Calculated properties

r2SCAN run on Sr2MgAl3 (R-3m) finished: mean Bader basin volume (Sr) = 20.7 Å³, mean Bader basin volume (Mg) = 10.3 Å³, mean Bader basin volume (Al) = 33.0 Å³
r2SCAN+SOC run on CeBrCl3 (C2/m) finished: valence spin splitting = 0.00 meV, valence spin splitting coefficient α = 0.00 eV Å, conduction spin splitting = 0.00 meV, conduction spin splitting coefficient α = 0.00 eV Å